Within r²SCAN + transition-state theory with a kT/h prefactor, an O vacancy near the interface of HfO2/SiO2 on the (001) surface of Si (1.6 Å into the amorphous HfO2 from interface 2, the first interface of SiO2 with HfO2, total charge +1, reaction: H in the O vacancy → the vacancy + H on a nearby anion) (remark: one path at one site in one model; an end point may not be fully relaxed; not checked against measurements) is found to have a base-10 logarithm of the zero-point-corrected forward rate in s⁻¹ at 125 °C of -23.9, a base-10 logarithm of the zero-point-corrected forward rate in s⁻¹ at 400 °C of -8.6, a base-10 logarithm of the reverse rate constant (s⁻¹) including zero-point energy at 125 °C of 6.9 and a base-10 logarithm of the reverse rate constant (s⁻¹) including zero-point energy at 400 °C of 9.6.

a cluster of 6 Ag atoms on the bare GaAs(110) surface (lowest form found, unreacted with the surface) was studied in r²SCAN+rVV10 (remark: this method missed its lab check; a larger cell may hold a lower, longer shape; the flat form isn't level), where its cluster binding energy per atom vs. separated adatoms on the surface (positive = bound) equals 0.57 eV, its binding energy of one atom to the rest of the adsorbed cluster, relative to an isolated adatom (positive if bound) equals 0.91 eV, its formation energy per atom with respect to bulk metal equals 0.73 eV, its Eb/n relative to isolated gas-phase atoms (positive = bound) equals 2.44 eV, its reaction energy for dissociation into adsorbed fragments of 4 and 2 atoms equals 0.35 eV and its reaction energy for dissociation into adsorbed fragments of 3 and 3 atoms equals 0.76 eV.

Within r2SCAN, an O atom (bonded to 4 In; 3.45 Å from the defect) at interstitial H (charge -1; as H on metal; nearest metals In at 1.9 Å, In at 2.2 Å, In at 2.5 Å, In at 3.4 Å and In at 3.6 Å) in In-Ga-Zn oxide (amorphous, 10:1:1 metal atomic ratio) (remark: not checked against measurements; a learned potential made the glass; usually not the lowest form at this charge; includes a lasting rearrangement of the glass; without the cell's charged background, about 0.2 eV higher per unit of positive charge; with the core hole its sign may differ) is found to have an O 1s binding energy shift without final-state effects, relative to the O average in the defect-free film of 0.25 eV and an O 1s binding energy shift in the initial-state approximation, relative to the same atom without the defect of 0.12 eV.

the gas-phase reaction AlF3(OMe2) → AlF3 + Me2O was studied in r²SCAN-D4//PBE0-D3(BJ) (remark: this method missed its lab check), where its bond strength as the dissociation enthalpy at T = 298 K equals 149.3 kJ/mol.

the surface reaction SiH3I* → SiH2I* + H* on the Ni-terminated δ-Ni2Si(100) surface (axes b < a < c) was studied in rev-vdW-DF2 (remark: this method missed its lab check; it probably has a faster way to split), where its Ea from the adsorbed reactant equals 0.01 eV and its TS energy vs. gas-phase reactant equals -2.30 eV.

gaseous Mo(CO)(CNMe) (name: carbonyl(methyl isocyanide)molybdenum) was studied in ωB97X-D3(BJ) (remark: a ground state's spin is unsure), where its distance from the Mo centre to the nearest ligand C atom equals 1.875 angstrom, its longest center-to-ligand Mo–C distance equals 1.944 angstrom and its C–Mo–C angle equals 78 °.

F_{i}–P_{Ge} in Ge-I (at the measured lattice, charge 0, atom: F with 4 Ge at 2.06 to 2.52 Å, part of the defect) was studied in PBEsol ΔSCF on r²SCAN geometries (remark: such values missed their lab check, which had only other elements; one k-point can split like atoms by about 0.3 eV), where its F 1s core-level shift with respect to the fluorine interstitial in the -1 charge state equals 0.77 eV.

An N atom (in C9H17N2Zr; bonded to 2 C and Zr; accepting an H bond from O; one of 2 alike) of the adsorbed product of the step O-H* + ZrCp(NMe2)3 → O-Zr(C5H5)(NMe2)2* + HNMe2 on α-cristobalite SiO2(101) with 4.9 single silanols per nm² (coverage 0.61 per nm²) was studied in r²SCAN+rVV10 (remark: the product may have lower forms), where its bond length d(N-C) equals 1.46 angstrom, its bond length d(N-Zr) equals 2.13 angstrom, its accepted H-bond length (H···acceptor, O donor) equals 1.64 angstrom and its z coordinate relative to the highest non-hydrogen atom of the slab without adsorbate equals 2.1 angstrom.

the gas-phase dissociative electron attachment e⁻ + InH3(NHMe2) → InH3⁻ + HNMe2 was studied in ωB97M-V//ωB97X-D3(BJ) (remark: not checked against measurements), where its 0 K thermochemical threshold energy equals 0.38 eV.

An N atom (bonded to 2 C and Ta; one of 2 alike) of intact adsorbed Ta(NMe2)5 on adsorbate-free Rh(111) (coverage 1.01 per nm²) was studied in r²SCAN ΔSCF on r²SCAN+rVV10 geometries (remark: not checked against measurements; at best metastable, as a reacted form is lower), where its initial-state part of the N 1s shift (relative to N bonded to 2 C and Ta in gaseous Ta(NMe2)5, 1.44, 1.45 and 2.03 Å from its heavy neighbours, after adding the adsorbate-free surface's work function) equals 1.97 eV.

Within CCSD(T)//ωB97X-D3(BJ), the gas-phase DEA reaction YCl2(SH) + e⁻ → YCl(SH) + Cl⁻ (remark: not checked against measurements) is found to have a 0 K thermochemical threshold energy of 1.84 eV.

Within r2SCAN, an O atom (bonded to 2 In, 1 Ga and 1 Zn; 2.76 Å from the defect) at an O vacancy holding two H (charge 0; as two H on metals; the missing O was bonded to 2 Ga and 1 Zn; nearest metals Ga at 1.9 Å, Zn at 2.1 Å, Ga at 2.5 Å, Ga at 3.1 Å and Zn at 3.4 Å) in amorphous InGaZnO4 (remark: such values missed their lab check; a learned potential made the glass) is found to have a NQCC C_Q for ¹⁷O of 2.09 MHz and a ηQ of 0.71.

Within rev-vdW-DF2, SiMe3(NH2) adsorbed on bare Cu(111) (coverage 1.14 per nm², intact) (remark: the same calculation in r2SCAN+rVV10 missed its lab check) is found to have a binding energy to the surface (negative if bound) of -0.83 eV.

antisite Al (Ru site, 4.3 Å deep) in Al-terminated RuAl(100) was studied in BEEF-vdW on rescaled rev-vdW-DF2 geometries (remark: the same calculation in rev-vdW-DF2 missed its lab check on pure metals), where its formation energy of substitutional Al on the Ru site (referenced to the elemental solids) equals 0.18 eV.

HfO2 (polar orthorhombic, No. 29) doped with Lu and Nb on 6.25% and 6.25% of the cation sites respectively (stress-free, one quasi-random Hf28Lu2Nb2O64 cell, uniform polarization reversal with the polar and spacer layers swapping roles) was studied in LDA (remark: not checked against measurements; another path to the same state is lower), where its ferroelectric switching barrier equals 127.8 meV per formula unit.

Within LAK on r²SCAN geometries, a Ga atom (bonded to 4 O; 3.71 Å from the defect) at interstitial H (charge -1; as H on metal; nearest metals In at 1.8 Å, In at 1.9 Å, Ga at 2.8 Å, Ga at 3.0 Å and Ga at 3.7 Å) in amorphous indium gallium oxide with an atomic In:Ga ratio of 3:1 (remark: such values missed their lab check; a learned potential made the glass; usually not the lowest form at this charge) is found to have a C_Q(⁷¹Ga) of 15.9 MHz.